{"formula": "TiO2", "sg": "P3121", "case": "+2.4% biaxial strain in the (0001) plane", "xc": "GFN1-xTB (tight binding)", "energy relative to the unstrained cell [meV/atom]": 3.599, "mean in-plane stress, positive in tension [GPa]": 1.409}
{"formula": "HfSi2O6", "sg": "C2, no. 5", "case": "-0.8% biaxial strain parallel to (001)", "xc": "PET-OMAD-S (machine-learned potential)", "energy relative to the unstrained cell [meV/atom]": 0.311, "mean in-plane stress, positive in tension [GPa]": -0.420}